Calculated properties

Ru(chd)(CO)3 adsorbed on Ru(0001) precovered with 10.1 O per nm², 1.59 nm² cell, chd: 1,3-cyclohexadiene
functional: rev-vdW-DF2
net atoms-in-molecules (AIM) charge of the adsorbate: -0.93 e
work function change upon adsorption, ΔΦ: -1.28 eV
top harmonic vibrational frequency of the adsorbed species: 3101 cm^-1